First-principles data

crystal  system  functional  remark  net s spin on the atom (in its PAW sphere) [electrons]  net p spin on the atom (in its PAW sphere) [electrons]  net d spin on the atom (in its PAW sphere) [electrons]
InGaZnO4 in a low-density amorphous state at 5.24 g/cm³  In atom (neighbours O at 1.98, 2.06, 2.11 and 2.20 Å; nearest metal Ga at 3.34 Å; 4.55 Å from the defect) at an O vacancy (charge +1; the missing O was bonded to 2 Ga and 2 Zn; nearest metals Ga at 1.7 Å, Ga at 1.9 Å, Zn at 2.5 Å, Zn at 3.3 Å and Zn at 3.7 Å)  HSE06 on r2SCAN geometries  a learned potential made the glass; this form is never the stable one in HSE06  0.003  0.002  0.000
amorphous form of Ga2O3  Ga atom (neighbours O at 1.85, 1.88, 1.91, 1.97 and 2.02 Å; nearest metal Ga at 2.84 Å; 5.26 Å from the defect) at an O vacancy (charge +1; the missing O was bonded to 3 Ga; nearest metals Ga at 1.8 Å, Ga at 2.1 Å, Ga at 3.0 Å, Ga at 3.2 Å and Ga at 3.3 Å)  r²SCAN  a learned potential made the glass; this form is never the stable one in HSE06  0.001  0.002  0.001